First-principles data

wurtzite gallium(III) nitride [P6_3mc], Na substituting for Ga (NaGa), charge +1, spin 3/2, about C3v symmetry, nucleus: Ga with 4 N at 1.94 to 1.95 Å, 3.45 Å from the atom with the most spin, mean of 3 alike / DFT-HSE06 (remark: the isotropic part lacks core polarization) / ⁶⁹Ga isotropic hyperfine coupling: -3.51 MHz / anisotropic part (A∥ − a_iso)/2 of the ⁶⁹Ga hyperfine interaction: 0.21 MHz
indium gallium zinc oxide [P2/m], vacant In site (VIn), Ga and Zn ordered in rows, charge -2, spin 1/2, on the In site with 6 O at a mean 2.19 Å, about Cs symmetry, nucleus: Ga with 5 O at 1.87 to 2.17 Å, 4.8 Å from the atom with the most spin, mean of 2 alike / r²SCAN on HSE06 geometries (remark: the isotropic part lacks core polarization; in a test radical the isotropic part was over 25% off the all-electron value) / ⁶⁹Ga isotropic hyperfine coupling: -7.28 MHz / anisotropic part (A∥ − a_iso)/2 of the ⁶⁹Ga hyperfine interaction: 0.30 MHz
monoclinic gallia, As substituting for O (AsO), charge +2, spin 1/2, on the O site with 3 Ga at a mean 1.91 Å, about C1 symmetry, nucleus: Ga with 5 O at 1.91 to 2.07 Å and 1 As at 2.48 Å, 2.48 Å from the atom with the most spin / PBEsol on HSE06 geometries (remark: this charge is never the stable one; the isotropic part lacks core polarization) / ⁶⁹Ga isotropic hyperfine coupling: 234 MHz / anisotropic part (A∥ − a_iso)/2 of the ⁶⁹Ga hyperfine interaction: 16.8 MHz